Calculations on an O atom (neighbours Zn at 1.96 Å (which has 4 O), Zn at 2.23 Å (5 O), In at 2.24 Å (4 O), In at 2.28 Å (6 O); 2.89 Å from the defect) at an O vacancy holding one H (charge +1; as H on metal; the missing O was bonded to 2 In and 1 Ga; nearest metals In at 2.1 Å, In at 2.4 Å, Zn at 2.6 Å, Ga at 2.7 Å and Zn at 3.1 Å) in amorphous 2:1:1 indium-gallium-zinc oxide with r²SCAN (remark: such values missed their lab check; a learned potential made the glass; the sign means little, as η is near 1) yield a ¹⁷O quadrupole coupling constant (C_Q) of 1.02 MHz and a quadrupolar asymmetry of 0.97. Calculations on an O atom (bonded to 2 In, 1 Ga and 1 Zn at 1.93 to 2.22 Å) in amorphous 5:1:6 indium-gallium-zinc oxide (pristine, quenched model 3) with LAK on r2SCAN geometries (remark: such values missed their lab check; a learned potential made the glass; the sign means little, as η is near 1) yield a ¹⁷O quadrupole coupling constant (C_Q) of 1.88 MHz. Calculations on an O atom (bonded to 1 In, 1 Ga and 2 Zn at 1.82 to 2.20 Å) in InGaZnO4 in the amorphous phase (pristine, quenched model 7) with r2SCAN with semicore states (remark: such values missed their lab check; a learned potential made the glass) yield a ¹⁷O quadrupole coupling constant (C_Q) of 3.22 MHz. Calculations on an O atom (bonded to 1 In and 3 Zn at 1.97 to 2.07 Å) in amorphous In-Zn-O with In:Zn = 1:2 (pristine, quenched model 1) with r²SCAN (remark: such values missed their lab check; a learned potential made the glass; the sign means little, as η is near 1) yield a ¹⁷O quadrupole coupling constant (C_Q) of 2.50 MHz and a quadrupolar asymmetry of 0.95. With HSE06 on r2SCAN geometries, we obtain for an O atom (bonded to 3 Ga; 3.16 Å from the defect) at an O vacancy (charge 0; the missing O was bonded to 1 In and 3 Ga; nearest metals Ga at 1.3 Å, In at 2.2 Å, Ga at 2.4 Å, Ga at 3.0 Å and In at 3.5 Å) in amorphous In-Ga-O with In:Ga = 1:5 (remark: such values missed their lab check; a learned potential made the glass) a ¹⁷O quadrupole coupling constant (C_Q) of 6.80 MHz. Calculations on an O atom (bonded to 2 In and 2 Zn; 3.45 Å from the defect) at an O vacancy holding two H (charge +2; as one H on metal and a hydroxyl; the missing O was bonded to 1 In, 1 Ga and 2 Zn; nearest metals In at 2.0 Å, Zn at 2.2 Å, Zn at 2.4 Å, Ga at 2.6 Å and Zn at 3.5 Å) in amorphous 1:1:2 indium-gallium-zinc oxide with LAK on r2SCAN geometries (remark: such values missed their lab check; a learned potential made the glass; includes a lasting rearrangement of the glass) yield a ¹⁷O quadrupole coupling constant (C_Q) of 3.84 MHz. Calculations on an O atom (bonded to 3 In; 3.05 Å from the defect) at interstitial H (charge -1; as H on metal; nearest metals Ga at 1.7 Å, In at 1.7 Å, Ga at 2.6 Å, In at 2.9 Å and In at 3.4 Å) in amorphous In-Ga-O with In:Ga = 3:1 with LAK on r2SCAN geometries (remark: such values missed their lab check; a learned potential made the glass; usually not the lowest form at this charge; includes a lasting rearrangement of the glass) yield a ¹⁷O quadrupole coupling constant (C_Q) of 4.69 MHz. With HSE06 on r2SCAN geometries, we obtain for an O atom (bonded to 2 In, 1 Ga and 1 Zn at 1.91 to 2.37 Å) in amorphous In-Ga-Zn oxide (In:Ga:Zn = 2:2:1) (defect-free, quenched sample 2) (remark: such values missed their lab check; a learned potential made the glass) a ¹⁷O quadrupole coupling constant (C_Q) of 2.72 MHz. Calculations on an O atom (bonded to 4 In at 2.18 to 2.31 Å) (the higher in coupling of 2 such) in In2O3 in the amorphous phase (pristine, quenched model 4) with HSE06 on r2SCAN geometries (remark: such values missed their lab check; a learned potential made the glass) yield a ¹⁷O quadrupole coupling constant (C_Q) of 3.15 MHz. Calculations on an O atom (bonded to 4 Ga; 3.50 Å from the defect) at an O vacancy (charge +2; the missing O was bonded to 3 Ga; nearest metals Ga at 2.2 Å, Ga at 2.3 Å, Ga at 2.7 Å, Ga at 3.3 Å and Ga at 3.8 Å) in amorphous Ga2O3 with HSE06 on r2SCAN geometries (remark: such values missed their lab check; a learned potential made the glass) yield a ¹⁷O quadrupole coupling constant (C_Q) of 2.97 MHz. With r²SCAN, we obtain for an O atom (bonded to 1 In and 2 Ga; 3.19 Å from the defect) at interstitial H (charge -1; as a hydroxyl; nearest metals Zn at 2.6 Å, In at 2.6 Å, In at 2.7 Å, Ga at 3.0 Å and Ga at 3.1 Å) in amorphous 1:3:2 indium-gallium-zinc oxide (remark: such values missed their lab check; a learned potential made the glass; metals trap two of the electrons, and in HSE06 such forms are almost never as stable as charge +1; the sign means little, as η is near 1) a ¹⁷O quadrupole coupling constant (C_Q) of 2.80 MHz and a quadrupolar asymmetry of 0.96. With r²SCAN, we obtain for an O atom (bonded to 2 In and 1 Ga; to 2 In and 2 Ga without the defect; 2.52 Å from the defect) at an O vacancy holding one H (charge -1; as H on metal; the missing O was bonded to 2 In and 1 Ga; nearest metals Ga at 1.7 Å, In at 2.3 Å, In at 2.4 Å, Ga at 3.1 Å and In at 3.2 Å) in amorphous In-Ga-O with In:Ga = 1:1 (remark: such values missed their lab check; a learned potential made the glass; metals trap two of the electrons, and in HSE06 such forms are almost never as stable as charge +1) a ¹⁷O quadrupole coupling constant (C_Q) of 4.77 MHz and a quadrupolar asymmetry of 0.48.